We ran PBEsol on Ir₇Ga (Fm3̄m, No. 225) (remark: without LO-TO splitting) and found that its ω_max(Γ) is 218 cm-1.
We ran HSE06 on Pd2Cu (I4/mmm) (on the lattice of Au2Cu) and found that its theoretical band gap is 0.00 eV.
When Ba2RhVO6 (Fm-3m) is calculated with r2SCAN (remark: without LO-TO splitting), the ω_max(Γ) is 708 cm-1.
We ran LDA on LiYS₂ (P3̄m1, No. 164) (remark: without LO-TO splitting) and found that its ω_max(Γ) is 401 cm-1.